DFT results

| Formula | System | Method | Remark | Result |
|---|---|---|---|---|
| regular Ga-O bond near the interface of HfO$_2$ on GaN(0001) | 0.0 Å into the GaN from interface 1, the Ga face, (0001), of GaN against HfO2, total charge 0, reaction: among the atoms of Ga-O + H2, a step that breaks O-Hf, O-Hf, Hf-O, Hf-O, Hf-H, Hf-O, O-Hf and H-H and forms O-H, O-Hf, Hf-O, O-Hf, Hf-O, Hf-O, Hf-H and Hf-O | r2SCAN+rVV10 | one path at one site in one model; may include a change elsewhere in the stack; not checked against measurements | energy of the reaction-path starting point relative to the neutral site and H$_2$ at infinite separation 0.85 eV; E$_{FS}$ relative to neutral site + H$_2$(g) 0.75 eV |
| O-vacancy defect near the SiO$_2$/Si$_{0.25}$Ge$_{0.75}$(001) interface, Si$_{0.25}$Ge$_{0.75}$ strain-free | 0.1 Å into the Si0.25Ge0.75 from interface 1, total charge 0, reaction: Si-Si + H2 → Si-H + H-Si | RPBE | one path at one site in one model; may include a change elsewhere in the stack; the reactants have a lower arrangement; not checked against measurements | energy of the reaction-path starting point relative to the neutral site and H$_2$ at infinite separation 0.49 eV |